At the PBEsol + Boltzmann transport level, Cu<sub>2</sub>ScSi<sub>2</sub> (space group I4/mmm, no. 139) (remark: the same calculation in r2SCAN missed its lab check) shows an a-axis phonon-limited resistivity at 673 K of 22.9 μΩ·cm, an electron-phonon resistivity at 673 K along [001] of 24.0 μΩ·cm and an average electrical resistivity over crystal directions at 673 K, phonon scattering only of 23.3 μΩ·cm.
According to RPBE + Boltzmann transport, Al<sub>3</sub>Os<sub>2</sub> (space group I4/mmm, no. 139) (remark: the same calculation in r2SCAN missed its lab check) has an a-axis phonon-limited resistivity at 673 K of 28.5 μΩ·cm, an electron-phonon resistivity at 673 K along [001] of 127 μΩ·cm and an average electrical resistivity over crystal directions at 673 K, phonon scattering only of 38.5 μΩ·cm.
At the RPBE + Boltzmann transport level, Ni<sub>4</sub>YB (space group P6/mmm, no. 191) (remark: the same calculation in r2SCAN missed its lab check) shows an a-axis phonon-limited resistivity at 673 K of 73.2 μΩ·cm, an electron-phonon resistivity at 673 K along [001] of 25.8 μΩ·cm and an average electrical resistivity over crystal directions at 673 K, phonon scattering only of 45.4 μΩ·cm.
According to PBEsol + Boltzmann transport, δ-Al<sub>3</sub>Pd<sub>2</sub> (remark: the same calculation in r2SCAN missed its lab check) has an a-axis phonon-limited resistivity at 673 K of 13.8 μΩ·cm, an electron-phonon resistivity at 673 K along [001] of 18.7 μΩ·cm and an average electrical resistivity over crystal directions at 673 K, phonon scattering only of 15.1 μΩ·cm.
According to r²SCAN + SOC + Boltzmann transport, D022 HfAl<sub>3</sub> (space group I4/mmm, no. 139) (D022 structure) (remark: the same calculation in r2SCAN missed its lab check) has an a-axis phonon-limited resistivity at 673 K of 23.0 μΩ·cm, an electron-phonon resistivity at 673 K along [001] of 25.0 μΩ·cm and an average electrical resistivity over crystal directions at 673 K, phonon scattering only of 23.6 μΩ·cm.
According to r²SCAN + SOC + Boltzmann transport, Au<sub>2</sub>Y (space group I4/mmm, no. 139) (remark: the same calculation in r2SCAN missed its lab check) has an a-axis phonon-limited resistivity at 673 K of 31.7 μΩ·cm, an electron-phonon resistivity at 673 K along [001] of 25.4 μΩ·cm and an average electrical resistivity over crystal directions at 673 K, phonon scattering only of 29.3 μΩ·cm.
According to r²SCAN + Boltzmann transport, C54 TiSi<sub>2</sub> (with a the shortest axis and c the longest) (remark: this method missed its lab check) has an a-axis phonon-limited resistivity at 673 K of 26.0 μΩ·cm, a ρ<sub>b</sub>(673 K), phonon-limited of 28.9 μΩ·cm, an electron-phonon resistivity at 673 K along [001] of 29.6 μΩ·cm and an average electrical resistivity over crystal directions at 673 K, phonon scattering only of 28.1 μΩ·cm.
According to RPBE + Boltzmann transport, Cu<sub>2</sub>As (space group P4/nmm, no. 129) (remark: the same calculation in r2SCAN missed its lab check) has an a-axis phonon-limited resistivity at 673 K of 37.3 μΩ·cm, an electron-phonon resistivity at 673 K along [001] of 47.0 μΩ·cm and an average electrical resistivity over crystal directions at 673 K, phonon scattering only of 40.0 μΩ·cm.
At the RPBE + Boltzmann transport level, hexagonal Pd<sub>2</sub>Si (remark: the same calculation in r2SCAN missed its lab check; the phonons aren't converged) shows an a-axis phonon-limited resistivity at 673 K of 62.8 μΩ·cm, an electron-phonon resistivity at 673 K along [001] of 46.7 μΩ·cm and an average electrical resistivity over crystal directions at 673 K, phonon scattering only of 56.3 μΩ·cm.
At the r²SCAN + Boltzmann transport level, YNi2Ge2 (space group I4/mmm) (remark: this method missed its lab check) shows an a-axis phonon-limited resistivity at 673 K of 66.6 μΩ·cm, an electron-phonon resistivity at 673 K along [001] of 34.9 μΩ·cm and an average electrical resistivity over crystal directions at 673 K, phonon scattering only of 51.1 μΩ·cm.
At the PBEsol + Boltzmann transport level, Ni<sub>2</sub>B (space group I4/mcm, no. 140) (remark: the same calculation in r2SCAN missed its lab check) shows an a-axis phonon-limited resistivity at 673 K of 24.8 μΩ·cm, an electron-phonon resistivity at 673 K along [001] of 15.7 μΩ·cm and an average electrical resistivity over crystal directions at 673 K, phonon scattering only of 20.8 μΩ·cm.
At the r²SCAN + SOC + Boltzmann transport level, Re<sub>2</sub>C (space group P6<sub>3</sub>/mmc, no. 194) (remark: the same calculation in r2SCAN missed its lab check) shows an a-axis phonon-limited resistivity at 673 K of 29.8 μΩ·cm, an electron-phonon resistivity at 673 K along [001] of 12.6 μΩ·cm and an average electrical resistivity over crystal directions at 673 K, phonon scattering only of 20.5 μΩ·cm.